Task: estimate the DFT-HSE06 result for Co1 Rh1 V6 (Pm-3, No. 200).
Answer: ΔH_f -0.24 eV/atom

Task: estimate the SevenNet-l3i5 (machine-learned potential) result for Al incorporated on the Ni sublattice in H6 K2 Ni1 Pd1 (P-3m1, No. 164) (1 in 6).
Answer: ΔE_sub -0.82 eV

Q: What does DFT-r2SCAN give for Sb incorporated on the Se sublattice (4-fold site) in Ag2 Se3 Si1 (P2_1/c, No. 14) (1 in 12)?
A: The net spin magnetization integrated over the cell is 1 μB and the maximum local spin moment is 0.277 μB.

Q: What does DFT-PBEsol give for the (100) surface of CoAl3 (P42/mnm) (9.3 Å film)?
A: The work function Φ is 4.26 eV.

Task: estimate the r²SCAN-L result for Pt2 Sc1 Si1 (Cmcm, No. 63).
Answer: electronic density of states near the Fermi level (within about 0.2 eV) 0.289 states/eV per atom

Task: estimate the DFT-PBEsol result for a neutral H interstitial in ScCu8Sn3 (P3m1) (36-atom cell).
Answer: electronic density of states near the Fermi level (within about 0.4 eV) 0.353 states/eV per atom

Task: estimate the DFT-PBEsol result for Mg5 Si3 (I4/mcm, No. 140).
Answer: length of lattice vector a 6.718 Å and c 13.59 Å

Q: What does DFT-HSE06 give for Cs3RbHg4 (P1)?
A: The electronic density of states near the Fermi level (within about 0.4 eV) is 0.586 states/eV per atom and the energy of mixing ΔE_mix (reference states: CsHg and RbHg, both in space group P-1) is 1.837 meV/atom.